Formula, Symmetry, Case, Method, Remark, Result
Pt3Ag2, "I4/mmm, No. 139", "(001) surface, 10.1 Å thick film", DFT-PBEsol, -, N(E) within ~0.2 eV of E_F 1.224 states/eV per atom
Ba2TaO4, "I4/mmm, No. 139", "(001) surface, 19.9 Å thick film", MGGAC, -, N(E) within ~0.2 eV of E_F 0.317 states/eV per atom
VWMoRu, F-43m, "(110) surface, 6.5 Å film", MS1, -, N(E) within ~0.2 eV of E_F 0.956 states/eV per atom
SrNiGeN, P4/nmm, "(100) surface, 3.8 Å film", DFT-PBEsol, doubtful, N(E) within ~0.2 eV of E_F 0.422 states/eV per atom
Co4PtNi8, "C2/m, No. 12", "(100) surface, 11.7 Å thick film", DFT-PBEsol, -, N(E) within ~0.2 eV of E_F 1.287 states/eV per atom; spin polarization P close to the Fermi level -75.80 %; maximum atom-resolved spin moment 1.958 Bohr magnetons
Zr6AlAs2, "P-62m, No. 189", -, DFT-r2SCAN, -, N(E) within ~0.2 eV of E_F 0.288 states/eV per atom
Fe, Fm-3m, -, DFT (LDA), -, N(E) within ~0.2 eV of E_F 1.677 states/eV per atom; Fermi velocity averaged over the Fermi surface 3.673 10⁵ m/s
Sr4IrAu, "P4/mmm, No. 123", "(101) surface, 12.7 Å thick film", DFT (LDA), -, N(E) within ~0.2 eV of E_F 0.423 states/eV per atom
ScRuPtSn, "I-4m2, No. 119", "(100) surface, 4.3 Å thick film", DFT-HSE06, -, N(E) within ~0.2 eV of E_F 0.232 states/eV per atom
MgScPd4Sn2, "R-3m, No. 166", "(11-20) surface, 11.4 Å thick film", DFT-PBEsol, -, N(E) within ~0.2 eV of E_F 0.473 states/eV per atom
IrB2, Pmmn, "(100) surface, 6.3 Å film", TM, -, N(E) within ~0.2 eV of E_F 0.236 states/eV per atom
SiSn, "Pmna, No. 53", -, DFT (LDA), -, N(E) within ~0.2 eV of E_F 0.086 states/eV per atom